DFT results

4H-SiC, P_Si–C_i, 4H polytype, charge +1, spin 1, on the hexagonal site of Si, about Cs symmetry / DD-PBE0 on HSE06 geometries / sum of C atomic spin populations: 1.63 electrons / sum of P atomic spin populations: 0.09 electrons / sum of Si atomic spin populations: 0.28 electrons